First-principles data

GGA-PBEsol predicts that InGaO3 in R-3 ((0001)-plane biaxial strain: -0.5%) has an average electron effective mass of 0.18 m_0. PBE+D3(BJ) predicts that KLaSn2O6 in P4/mmm (+1% uniaxial strain along [001]) has an average electron effective mass of 0.21 m_0.